DFT results

crystal	space group	system	method	calculated electronic band gap [eV]
Hf2NiC	Cmcm	(110) surface, 6.5 Å film	DFT-HSE06	0.0
Pt5NiGe4	Amm2	-	HISS	0.0
Mg2Pd3Sn3	P63/mcm	(11-20) facet, 7.9 Å film	DFT-PBEsol	0.0
Tl2MnCl2Br4	I4/mmm	(101) surface, 17.1 Å film	DFT-HSE06	1.2
NiAu3	P4/mmm	-	PBEsol+SOC	0.0
Y2PtTe	-	slab model of the (11-20) surface, about 12 Å thick (on the ordered crystal's own axes)	vdW-DF-C09	0.0
InGa3P3As	R3m	-	HISS	1.5
ordered Ti2Ga0.5Al0.5N	P-6m2	-	DFT-HSE06	0.0